## fluorinated monoclinic HfO2(-111), with 18.3 F per nm², surface Hf atom (bonded to 4 O and 4 F; 2.4 Å below the adsorbate-free surface's top heavy atom) beside reacted AlHMe2 (split into CH3Al (on F) and CH4 (with no bond to the surface)), coverage 0.76 per nm²
PBEsol ΔSCF on r²SCAN+rVV10 geometries results
remark: its lab check passed, but had no case like this; the surface is metastable, as it has a lower form; its calibration, in a metal, may not carry over; other products may be lower; less sure, as electrons probably drifted into a level that the hole pulls down; less sure for a transition metal in a compound
Hf 4f7/2 BE (vs. E_vac of the adsorbate-free surface, one-point calibration to experiment): 22.67 eV